DFT results

gas-phase reaction RhCl2 → RhCl + Cl by PBE0-D3(BJ) → Rh-Cl bond length to the leaving ligand in the reactant 2.196 Å, total WMBO to the leaving ligand 0.85, k_rel (relaxed force constant) of the bond undergoing dissociation 240 N/m, net Bader charge on the leaving group in the reactant -0.45 e, vertical bond dissociation energy, electronic energy only 327 kJ mol⁻¹